| formula | symmetry | case | theory | theoretical energy gap [eV] |
|---|---|---|---|---|
| PdCl$_3$F | Cm | - | PBEsol+DMFT | 0.0 |
| Ni$_6$Ge$_2$Si | P$\bar{6}$2m | +1% biaxial strain in the (0001) plane | DFT (LDA) | 0.0 |
| Ca3Zn5S5Se3 | P3m1 | - | hybrid DFT (HSE06) | 2.3 |
| LuCaS$_2$ | P4/mmm | on the lattice of CaLaS2 | LAK | 0.0 |